Mn6Ge2B (space group P-62m, #189) by r²SCAN -> ΔEf -0.21 eV per atom
RbK(O2)3 (space group C2/m, #12) by HSE06 -> calculated smallest direct gap 1.40 eV
VMoPt14 (space group P4/mmm) by r²SCAN -> minimum molybdenum–platinum bond distance d_min 2.73 Å, smallest platinum–platinum separation d_min 2.73 Å, minimum vanadium–platinum bond distance d_min 2.73 Å
Ag2V2O7 (space group C2/c) by r²SCAN -> formation energy relative to the convex hull 53 meV atom⁻¹, cohesive energy 4.81 eV per atom, ρ 4.19 g/cm3
Sr2PtGa2 (space group C2/m, #12) by r²SCAN -> C46 0.8 GPa
Ni2Zn3Sn2 (space group P63/mmc, #194) by r²SCAN -> Ni 3d projected DOS at the Fermi level (states/eV per Ni atom) 0.29, Zn 3d projected DOS at the Fermi level (states/eV per Zn atom) 0.007, Sn 5s projected DOS at the Fermi level (states/eV per Sn atom) 0.048, Sn 5p projected DOS at the Fermi level (states/eV per Sn atom) 0.30
Ba2Ni5Ga4 (space group Fmmm, #69) by r²SCAN -> Bader partial charge averaged over Ba sites 1.21 e, Bader partial charge averaged over Ni sites -0.44 e, Bader partial charge averaged over Ga sites -0.05 e
Pd8Cu2Se (space group Immm, #71) by r²SCAN -> Pd 4d projected DOS at the Fermi level (states/eV per Pd atom) 0.54, Cu 3d projected DOS at the Fermi level (states/eV per Cu atom) 0.33, Se 4p projected DOS at the Fermi level (states/eV per Se atom) 0.51